Computed values

Calculations on Xe in Fm-3m with optB88-vdW yield a computed band gap of 6.03 eV. When Xe (solid) is measured, the band gap is 9.28 eV (Wannier exciton series limit, exciton absorption spectra).
With GAM, we obtain for Mg2CdSnSe4 in Pmm2 (fixed Mg2PbSnSe4 cell) a computed band gap of 0.00 eV.
Calculations on Mn2Cd5Ga in Pbam (fixed Mn2Zn5Ga cell) with HSE06 yield a computed band gap of 0.00 eV.
With PET-OMAD-S (machine-learned potential), we obtain for Hf3Si3N8 in R3 (+1.5% biaxial strain parallel to (0001)) a mean atomic volume of 11.8 Å^3/atom.